{"formula": "Mo dopant on the interfacial Co site of the CoSi2(001)/Si0.5Ge0.5(001) contact", "case": "areal density 1.62 × 10¹⁴ cm⁻²", "xc": "HSE06", "remark": "a lone dopant may differ; an idealized interface; the same calculation in r2SCAN failed its lab check", "change in electron barrier height upon doping [eV]": 0.12}
{"formula": "interface of GaAs1−xSbx (x = 0.8125) with GaAs1−xSbx (x = 0.5625) on a (001) InP substrate", "xc": "HSE06 with spin–orbit coupling", "conduction band lineup (GaAs0.4375Sb0.5625 measured from GaAs0.1875Sb0.8125) [eV]": -0.171, "valence band lineup (GaAs0.1875Sb0.8125 measured from GaAs0.4375Sb0.5625) [eV]": 0.233, "calculated band gap of GaAs0.1875Sb0.8125 [eV]": 0.630, "calculated band gap of GaAs0.4375Sb0.5625 [eV]": 0.693}
{"formula": "Nb3Au2/BP (001) interface", "xc": "r²SCAN with HSE06 band edges", "remark": "this method failed its lab check", "ΦBn [eV]": 0.37, "ΦBp [eV]": 1.58}
{"formula": "a-Al0.8B0.2O1.09N0.27 in contact with GaN", "xc": "r²SCAN with hybrid band edges", "remark": "a learned potential made the glass", "valence band lineup (GaN measured from Al0.8B0.2O1.09N0.27) [eV]": 0.663}
{"formula": "orthorhombic RuAs2 (010) on top of rhombohedral CsGeI3 (11-20)", "xc": "r²SCAN+rVV10", "work of interfacial separation [J m⁻²]": 0.67, "minimum interfacial distance [Å]": 2.60, "interface dipole potential step ΔV [eV]": -0.43}
{"formula": "C2/c Nb2O5(100) on F-43m AlSb(110)", "xc": "r²SCAN+rVV10 with HSE06 band edges", "valence band lineup (Nb2O5 measured from AlSb) [eV]": -3.40, "conduction band lineup (Nb2O5 measured from AlSb) [eV]": -0.85}
{"formula": "cubic GaAs (110)/tetragonal ZnSiAs2 (110) interface", "xc": "r²SCAN+rVV10 with HSE06 band edges", "remark": "not checked against measurements", "valence band lineup (GaAs measured from ZnSiAs2) [eV]": 0.17, "conduction band lineup (GaAs measured from ZnSiAs2) [eV]": -0.22}
{"formula": "C49 ZrSi2 (021) on top of hexagonal TaSi2 (0001)", "xc": "r²SCAN+rVV10", "work of interfacial separation [J m⁻²]": 2.97, "minimum interfacial distance [Å]": 2.37, "contact potential difference [eV]": 0.65}
{"formula": "orthorhombic OsP2 (010)/SiO2 (101) [P4_12_12] interface", "xc": "r²SCAN+rVV10 with HSE06 band edges", "valence band lineup (OsP2 measured from SiO2) [eV]": 3.26, "conduction band lineup (OsP2 measured from SiO2) [eV]": -2.91}
{"formula": "tetragonal CdGeAs2 (100) on top of tetragonal AgIn5Se8 (001)", "xc": "r²SCAN+rVV10", "work of interfacial separation [J m⁻²]": 0.63, "minimum interfacial distance [Å]": 2.51, "interface dipole potential step ΔV [eV]": 0.13}
{"formula": "tetragonal Sr4As2O (110)/rhombohedral KHoS2 (0001) interface", "xc": "r²SCAN+rVV10 with HSE06 band edges", "remark": "4f levels left out", "valence band lineup (Sr4As2O measured from KHoS2) [eV]": 1.41, "conduction band lineup (Sr4As2O measured from KHoS2) [eV]": -0.02}
{"formula": "Rh (111)–HfSiO4 (100) interface", "xc": "r²SCAN+rVV10", "equilibrium interface separation deq [Å]": 2.03}
{"formula": "tetragonal LaOF (001) on top of cubic ZrN (100)", "xc": "r²SCAN+rVV10", "remark": "an idealized interface; this method failed its lab check", "static (relaxed-ion) inverse interfacial capacitance [m²/F]": -0.1, "relaxed-ion EOT penalty [Å]": 0.0}
{"formula": "amorphous-SiO2/mostly crystalline HfO2 interface with a layer of magnesium oxide", "xc": "r2SCAN", "remark": "a learned potential made the glass", "change in threshold voltage [V]": -0.404, "change in thickness on adding the layer [Å]": 1.498, "energy per cation relative to the crystalline oxide [eV]": 0.069}
{"formula": "P4/nmm PaAs2(001) on Fm-3m SrS(100)", "xc": "r²SCAN+rVV10", "minimum interfacial distance [Å]": 3.19, "interface dipole potential step ΔV [eV]": 0.73}
{"formula": "cubic LaS (100) on top of tetragonal Mo5Si3 (101)", "xc": "r²SCAN+rVV10", "work of interfacial separation [J m⁻²]": 1.97, "minimum interfacial distance [Å]": 2.52, "contact potential difference [eV]": -2.53}